We ran DFT (r2SCAN) on AuP2O6 (C2/c, no. 15) and found that its Vzz(Au) is 14.7 ×10²¹ V/m², its quadrupole asymmetry parameter for gold is 0.10, its abs(CQ) for Au is 195 MHz and its highest zero-field quadrupole resonance frequency of the Au nuclei is 97.7 MHz.

We ran r2SCAN+rVV10 on Pt2Si(112) covered by Bi(0001) and found that its work of adhesion Wad (at most 2γ_metal) is 0.73 J/m^2.

When electrons as charge carriers in Cs2CeCl6 (P-3m1, no. 164) is calculated with r2SCAN + SOC (remark: The undoped crystal's own electrons and holes change the coefficient by 10 μV/K or more up to 10¹⁹ per cm³ at 900 K, and the second set's often at heavier doping and lower temperature too. Those values, of which some even have their sign reversed, hang on the gap, and on giving electrons and holes the same relaxation time. r2SCAN usually makes a gap too narrow. HSE06 gives these bands a gap of 3.09 eV; The electrons are so heavy that they may hop rather than move in bands, which the calculation assumes), the thermoelectric power at 600 K and a carrier density of 1e+18 cm⁻³ is -960 μV K⁻¹, the thermoelectric power at 600 K and a carrier density of 1e+19 cm⁻³ is -762 μV K⁻¹, the thermoelectric power at 600 K and a carrier density of 1e+20 cm⁻³ is -565 μV K⁻¹ and the thermoelectric power at 600 K and a carrier density of 1e+21 cm⁻³ is -379 μV K⁻¹.

We ran r2SCAN with HSE06 band edges on Si on Ti's site in CaTiSiO5 (C2/c) (in the growth that favours it most) and found that its E_form at the VBM (q = +1) is -0.84 eV and its E_form at the VBM (q = 0) is 0.63 eV.

When LaY2MgC (P4/mmm, no. 123) is calculated with DFT (r2SCAN), the ωp is 1.80 eV, the r.m.s. Fermi speed is 2.62 ×10⁵ m/s, the bulk resistivity × electron mean free path is 42.2 ×10⁻¹⁶ Ω m², the lowest Drude plasma frequency is 1.71 eV, the plasma frequency along the direction where it is highest is 1.84 eV and the electrical resistivity times electron mean free path (ρ·λ) for transport along the best axis is 41.8 ×10⁻¹⁶ Ω m².

We ran r2SCAN+rVV10 on Y4IrTeSe2 (P2/m, no. 10) and found that its Vzz(Ir) is -5.60 ×10²¹ V/m², its quadrupole asymmetry parameter for iridium is 0.64, its abs(CQ) for Ir is 110 MHz and its highest zero-field quadrupole resonance frequency of the Ir nuclei is 58.8 MHz.

We ran DFT (r2SCAN) on Rh4IrPt4 (I4/mmm, no. 139) and found that its Vzz(Pt) is 0.74 ×10²¹ V/m² and its quadrupole asymmetry parameter for platinum is 0.48.

We ran r2SCAN+U shifted to the HSE06 gap on CsMn4O8 (C2/m, no. 12) and found that its direct absorption onset at α = 10 μm⁻¹ is 4.20 eV.